Calculated properties

At the r²SCAN level, VMnFe4Si2 (R-3m) shows an absorption of a small sphere in water (400 to 700 nm) of 6.3 μm²/μm³ and an absorption of a small sphere in water (700 to 1350 nm) of 2.2 μm²/μm³. At the r²SCAN level, tetragonal Au₃Mn (P4/mmm) shows an absorption of a small sphere in water (400 to 700 nm) of 21 μm²/μm³ and an absorption of a small sphere in water (700 to 1350 nm) of 4.4 μm²/μm³. At the r²SCAN level, rhombohedral AuPt₃B (R-3m) shows an absorption of a small sphere in water (400 to 700 nm) of 20 μm²/μm³ and an absorption of a small sphere in water (700 to 1350 nm) of 4.1 μm²/μm³. At the r²SCAN level, MgRhGe4 (I4/mcm) shows an absorption of a small sphere in water (400 to 700 nm) of 11 μm²/μm³ and an absorption of a small sphere in water (700 to 1350 nm) of 3.7 μm²/μm³. According to r²SCAN, tetragonal Cd₄SrLi₈ (I4/mmm) has an absorption of a small sphere in water (400 to 700 nm) of 42 μm²/μm³ and an absorption of a small sphere in water (700 to 1350 nm) of 3.8 μm²/μm³. At the r²SCAN level, tetragonal NiCaBN (P4/nmm) shows an absorption of a small sphere in water (400 to 700 nm) of 22 μm²/μm³ and an absorption of a small sphere in water (700 to 1350 nm) of 5.7 μm²/μm³. According to r²SCAN, orthorhombic Ni₂Sr₃Ge₃ (Cmcm) has an absorption of a small sphere in water (400 to 700 nm) of 24 μm²/μm³ and an absorption of a small sphere in water (700 to 1350 nm) of 9.0 μm²/μm³. At the r²SCAN level, tetragonal GaCo₂CrC (P4/mmm) shows an absorption of a small sphere in water (400 to 700 nm) of 14 μm²/μm³ and an absorption of a small sphere in water (700 to 1350 nm) of 4.5 μm²/μm³. At the r²SCAN level, tetragonal AlCuFe₂ (I4/mmm) shows an absorption of a small sphere in water (400 to 700 nm) of 21 μm²/μm³ and an absorption of a small sphere in water (700 to 1350 nm) of 5.3 μm²/μm³. According to r²SCAN+rVV10, La5As4Te (C2/m) has an absorption of a small sphere in water (400 to 700 nm) of 9.5 μm²/μm³ and an absorption of a small sphere in water (700 to 1350 nm) of 2.1 μm²/μm³. According to r²SCAN, orthorhombic ZnCu₅Ge (Cmmm) has an absorption of a small sphere in water (400 to 700 nm) of 23 μm²/μm³ and an absorption of a small sphere in water (700 to 1350 nm) of 2.6 μm²/μm³. At the r²SCAN level, SrSn2Ge2 (P-3m1) shows an absorption of a small sphere in water (400 to 700 nm) of 9.9 μm²/μm³ and an absorption of a small sphere in water (700 to 1350 nm) of 2.9 μm²/μm³. At the r²SCAN level, Y2CoGe4 (Amm2) shows an absorption of a small sphere in water (400 to 700 nm) of 12 μm²/μm³ and an absorption of a small sphere in water (700 to 1350 nm) of 6.6 μm²/μm³. According to r²SCAN, Hf2NiPtCu2Al2 (P-4m2) has an absorption of a small sphere in water (400 to 700 nm) of 15 μm²/μm³ and an absorption of a small sphere in water (700 to 1350 nm) of 4.7 μm²/μm³. According to r²SCAN, cubic GaPd₁₂La₄ (Im-3m) has an absorption of a small sphere in water (400 to 700 nm) of 12 μm²/μm³ and an absorption of a small sphere in water (700 to 1350 nm) of 6.1 μm²/μm³. At the r²SCAN level, cubic Zn₃Ni₂₀P₆ (Fm-3m) shows an absorption of a small sphere in water (400 to 700 nm) of 19 μm²/μm³ and an absorption of a small sphere in water (700 to 1350 nm) of 4.7 μm²/μm³.